Computed values

Compound & Symmetry & Method & Result \\
\hline
MnSc$_2$Se$_4$ & C2/m & r²SCAN & rms displacement of Mn along the a axis at 298 K 0.108 Å; u$_{rms}$(Mn) along b at 298 K 0.120 Å; rms displacement of Mn along c at 298 K 0.120 Å; rms displacement of Sc along the a axis at 298 K 0.095 Å; u$_{rms}$(Sc) along b at 298 K 0.089 Å; rms displacement of Sc along c at 298 K 0.089 Å \\
GeIrSe & P2$_1$ & r²SCAN & rms displacement of Se along the a axis at 298 K 0.061 Å; u$_{rms}$(Se) along b at 298 K 0.059 Å; rms displacement of Se along c at 298 K 0.060 Å \\
MgGaMoO$_4$ & Imma & r2SCAN+U & rms displacement of Mo along the a axis at 298 K 0.060 Å; u$_{rms}$(Mo) along b at 298 K 0.054 Å; rms displacement of Mo along c at 298 K 0.053 Å; rms displacement of O along the a axis at 298 K 0.068 Å; u$_{rms}$(O) along b at 298 K 0.071 Å; rms displacement of O along c at 298 K 0.068 Å \\
CaRe$_3$(OH)$_3$S$_4$·3H$_2$O & P-3 & r2SCAN+rVV10 & rms displacement of H along c at 298 K 0.193 Å; rms displacement of H perpendicular to c at 298 K 0.195 Å; rms displacement of S along c at 298 K 0.102 Å; rms displacement of S perpendicular to c at 298 K 0.101 Å \\